crystal  functional  result
body-centered cubic W(100)/TaON(11-1) interface  r2SCAN+rVV10  shortest nearest-neighbour distance across the interface 2.00 angstrom; interface dipole potential -0.596 eV
Ga2AsP(001) [zincblende (100)]/Sr2Sn(001) interface  r2SCAN+rVV10  ideal work of separation (W_sep) 1.22 J m-2; shortest nearest-neighbour distance across the interface 2.56 angstrom; interface dipole potential 1.59 eV
interface between Ga and AlP(110)  r²SCAN  specific interface energy γi 0.747 J m-2
GaO2H(100)/MgTe(10-10) heterointerface  r2SCAN+rVV10 with HSE06 band edges  ΔEv (GaO2H relative to MgTe) -3.22 eV; ΔEc (GaO2H relative to MgTe) -0.813 eV
InN(10-10)/Si(110) interface  r2SCAN+rVV10  ideal work of separation (W_sep) 2.47 J m-2; shortest nearest-neighbour distance across the interface 1.78 angstrom; interface dipole potential -0.753 eV
GaO2H(100)/Bi2Te2S(0001) interface  r2SCAN+rVV10  ideal work of separation (W_sep) 0.228 J m-2; shortest nearest-neighbour distance across the interface 3.23 angstrom; interface dipole potential 0.0374 eV
Bi12GeO20(100)/monoclinic HfZrO4(001) [ferroelectric hafnia (100)] interface  r2SCAN+rVV10  ideal work of separation (W_sep) 1.37 J m-2; shortest nearest-neighbour distance across the interface 2.02 angstrom; interface dipole potential -1.12 eV
Sm on In2AsP(001)  r²SCAN  specific interface energy γi -3.53 J m-2